Compound, Space group, Method, Result
alpha-NiS, P63/mmc, LAK, DOS within ~0.2 eV of E_F 0.621 states/eV per atom; average v_F 3.463 10⁵ m/s
rocksalt LaS, #225, r2SCAN, DOS within ~0.2 eV of E_F 0.554 states/eV per atom; average v_F 7.229 10⁵ m/s; Voigt–Reuss–Hill shear modulus 42.29 GPa; Young's modulus (Voigt–Reuss–Hill average) 108.7 GPa; elastic stiffness constant C11 201.5 GPa; elastic stiffness constant C12 25.36 GPa
Cu-Zr compound CuZr, #221, revPBE, DOS within ~0.2 eV of E_F 1.399 states/eV per atom; average v_F 2.946 10⁵ m/s
palladium nickel germanide PdNiGe2, #26, PBEsol, DOS within ~0.2 eV of E_F 0.299 states/eV per atom